First-principles data

harmonic transition-state theory on RPBE//rev-vdW-DF2 run on splitting of chemisorbed AlClI3 into adsorbed AlI3 and a chlorine adatom on Al-terminated θ-CuAl2(001) (remark: no saddle was found on the path) finished: common logarithm of the rate constant of the back reaction in s⁻¹ per site, at 300 °C and unit coverages = 9.2
PBEsol + transition-state theory with r2SCAN vibrations run on Al5W (P6_322, No. 182), W_Al–V_Al defect complex (remark: the same calculation in r2SCAN missed its lab check on diffusion in compounds; a lower path may exist) finished: log10(D_defect,c / cm² s⁻¹) at 300 °C = -22.0
r2SCAN+rVV10//rev-vdW-DF2 run on dinickel silicide (Ni2Si) (Pnma, No. 62), (1 1 1)-oriented surface, outer planes as cut: Ni/Ni/Ni/Ni at depths of 0.0/0.2/0.3/0.4 Å, axes: 5.0 × 3.7 × 7.0 Å (remark: not checked against measurements) finished: E_vac − E_F = 4.78 eV [experiment: Ni2Si (Pnma): work function 4.94 eV]
LDA run on 8-formula-unit anatase TiO2 supercell with 1 S substituted for O, stress-free, space group Cm, the ideal anatase cell's axes a ≤ b (remark: not checked against measurements; functionals give different space groups; the cell is polar, so this may be a frozen ferroelectric's response; includes local shifts around the defects) finished: polarization estimated from nominal ionic charges = 14.2 μC/cm²